Computed values

Crystal, System, Method, Remark, Equilibrium defect charge state across the full band gap of GaN [e]
near-interface O vacancy in HfO2/GaN(0001), "HfO2/GaN interface #2 (N-polar, (000-1)), 3.5 Å on the amorphous HfO2 side, bonded to 4 Hf", HISS, one site in one model; shallow levels aren't counted; includes a wider rearrangement of the stack; a nearby site is lower; a lower state of another sort isn't counted; a lower structure may be missing, 2
an O vacancy with added F near the interface of Al2O3 on GaN(0001), "1.1 Å into the amorphous Al2O3 from interface 2, the N face, (000-1), of GaN against Al2O3", HISS, one site in one model; shallow levels aren't counted, 1